AlB2N3 [Cmc2_1, orthorhombic], N_i^0 center, 48-site supercell by PBE -> maximum host-atom displacement 0.552 Å
anti-K2NiF4-type Ca4Sb2O, V_Ca^0 center (10-fold site), 35-site supercell by r2SCAN -> maximum host-atom displacement 0.342 Å
ZrP2 [Pnma, orthorhombic], Zr_P^0 center (6-fold site), 24-site supercell by PBEsol -> maximum host-atom displacement 0.210 Å
MgCd2ZnO4 [P3m1], neutral Zn interstitial, 32-atom cell by PBEsol -> maximum host-atom displacement 1.552 Å
ZrTe2 [P-3m1], neutral O interstitial, 27-atom cell by PBE+D3(BJ) -> maximum host-atom displacement 0.798 Å
Al2CTe [R3m, rhombohedral], O_i^0 center, 64-site supercell by PBEsol -> maximum host-atom displacement 0.536 Å
HfSSe [P3m1, trigonal], Cu_i^0 center, 27-site supercell by PBE+D3(BJ) -> maximum host-atom displacement 0.129 Å
PdCrO2 [C2/m, monoclinic], B_i^0 center, 32-site supercell by LDA -> maximum host-atom displacement 1.530 Å